DFT results

single In dopant replacing a host atom 2.3 Å under the Pt(111) surface by RPBE on rescaled rev-vdW-DF2 geometries (remark: the same calculation in rev-vdW-DF2 missed its lab check on pure metals) => ΔE_sub (In from InH3(g) − 3/2 H2(g), Pt to Pt(s)) -3.26 eV, energy change on moving the impurity to this site from an equivalent site 4.6 Å below the surface -0.26 eV
β-Si3N4, point defect Se_N, N 2c site on the threefold axis, +1 charge state, free-carrier scattering neglected, directionally averaged by HSE06 (partly with r2SCAN force constants) + T-matrix and Boltzmann transport (remark: the same calculation in r2SCAN missed its lab check on dopants that give free carriers; the defect's scattering is probably a little low; this method makes the pure crystal's conductivity far too high; a defect's relative effect may be much too large) => defect concentration for a 10% reduction in lattice thermal conductivity at 300 K 3.6e+18 per cm³, defect concentration for a 50% reduction in lattice thermal conductivity at 300 K 6.4e+19 per cm³
Ni/Si-terminated NiSi(111) with an adlayer of I atoms, A = 1.16 nm² by rev-vdW-DF2 (remark: at best metastable in rev-vdW-DF2) => work function at a coverage of 8.6 per nm² 4.91 eV, mean atoms-in-molecules (Bader) net charge per adsorbate at 8.6 per square nanometre -0.27 e
NiAl in Pm-3m, Mn migration by the vacancy mechanism, on Al's site, paired with a vacancy of Al by RPBE on r2SCAN geometries (remark: the same calculation in r2SCAN missed its lab check) => diffusion activation energy at constant vacancy concentration 1.88 eV
Si DB with three O nearest neighbours near the Si(001)/SiO2 interface (model #2), 2.6 Å into the amorphous SiO2 from interface 1, total charge 0, reaction: among the atoms of Si• + HCl, a step that breaks H-Cl and Si-H and forms Si-H and Si-Cl by r2SCAN+rVV10 + transition-state theory with a kT/h prefactor (remark: one path at one site in one model; a more direct path may be much lower; not checked against measurements) => common logarithm of the forward rate coefficient in s⁻¹, with zero-point correction, at 125 °C -2.1, common logarithm of the forward rate coefficient in s⁻¹, with zero-point correction, at 400 °C 4.3, log10 of the backward rate constant in s⁻¹, including ZPE correction, at 125 °C 2.3, log10 of the backward rate constant in s⁻¹, including ZPE correction, at 400 °C 6.9
Al2SiO5 in non-crystalline form, reaction Si-O + H2O → Si-OH + H-O of one molecule with one Si-O bond, minimum from a search over such bonds by PBE0-D3(BJ) on r2SCAN+rVV10 geometries (remark: the same calculation in r2SCAN+rVV10 missed its lab check on reaction energies; a learned potential made the glass; the search is unsure in glasses with a metal) => ΔrE relative to the infinitely separated molecule and glass, negative if exoergic -1.03 eV
the aqueous cleavage of the Si-N bond of Si(NH2)3-NHSi(OH)3 (a cluster model of silicon nitride) by water, 3 further explicit waters, in pure water, an alternative to the lowest path found, associative path by ωB97M-V/C-PCM//B3LYP-D4 (remark: this method missed its lab check; ωB97M-V's Si-N barriers are far below those from measured etch rates) => ΔG‡ at 25 °C (maximum rise in G from the reactants or any prior minimum) 60.5 kJ mol⁻¹
Ga1 In1 O4 Zn1 in #10, Zn_Ga–Si_Ga pair, 0 charge state, Ga and Zn arranged in ordered rows by r²SCAN => Bader charge of one O atom 0.9 Å from the defect center -1.50 e, Bader charge of one Zn atom 1.6 Å from the defect center 1.34 e, Bader charge of one O atom 2.3 Å from the defect center -1.51 e, Bader charge of one O atom 2.4 Å from the defect center -1.49 e, Bader charge of one O atom 2.5 Å from the defect center -1.28 e, Bader charge of one O atom 2.6 Å from the defect center -1.29 e
4-atom Nb cluster on the bare TiN(100) surface, adsorption only, no surface reaction by RPBE (remark: the same calculation in r2SCAN+rVV10 missed its lab check; a much lower form may have been missed) => energy of the heaped or upright form less the flat-lying form 3.48 eV
monoclinic ZrO2 in #14, point defect Si_Zr, total magnetic moment 0 μB for q = 0 and 1 μB for q = -1, metastable configuration at q = 0 by r²SCAN (remark: from an extrapolated curve; such barriers missed their lab check, and real ones can be far lower) => classical electron-capture energy barrier from the crossing of the configuration-coordinate curves, initial charge 0 0.32 eV, Eb (Marcus), electron capture, q = 0 0.23 eV
surface reaction CHOH* → COH* + H* on the Al-terminated γ-TiAl(110) surface by RPBE//rev-vdW-DF2 => Ea from the adsorbed reactant 0.31 eV
two-atom system of uncharged Zr and Mo in free space, different orbitals for different spins, lowest state found by scalar-relativistic Hartree-Fock (remark: unlike r2SCAN's) => net number of unpaired spins at a separation of 0.4 Å 2, net number of unpaired spins at a separation of 0.6 Å 2, net number of unpaired spins at a separation of 1.5 Å 2, net number of unpaired spins at a separation of 1.6 Å 2